{"formula": "hexagonal palladium silicide Pd2Si", "sg": "P-62m", "case": "antimony diffusion by exchange with a vacancy, on Pd's site, paired with a vacancy of Pd", "xc": "RPBE on r2SCAN geometries", "remark": "the same calculation in r2SCAN missed its lab check; the whole cell distorts, so it may depend on the cell's size; an upper bound", "extrinsic diffusion activation energy (fixed vacancy concentration) [eV]": 0.77}
{"formula": "hexagonal tantalum nitride TaN", "sg": "P-6m2", "case": "antimony diffusion by exchange with a vacancy, on N's site, paired with a vacancy of N", "xc": "PBEsol on r2SCAN geometries", "remark": "the same calculation in r2SCAN missed its lab check; a structure wasn't relaxed in its final electronic state", "extrinsic diffusion activation energy (fixed vacancy concentration) [eV]": 4.01}
{"formula": "cubic Sc-Al compound ScAl", "sg": "Pm-3m", "case": "chromium diffusion by exchange with a vacancy, on Sc's site, paired with a vacancy of Sc", "xc": "optB86b-vdW on r2SCAN geometries", "remark": "the same calculation in r2SCAN missed its lab check; the whole cell distorts, so it may depend on the cell's size; an upper bound", "extrinsic diffusion activation energy (fixed vacancy concentration) [eV]": 1.45}
{"formula": "tetragonal Nb-Al compound NbAl3", "sg": "I4/mmm", "case": "titanium diffusion by exchange with a vacancy, on Al's site, paired with a vacancy of Al", "xc": "optB86b-vdW on r2SCAN geometries", "remark": "the same calculation in r2SCAN missed its lab check; an upper bound", "extrinsic diffusion activation energy (fixed vacancy concentration) [eV]": 1.03}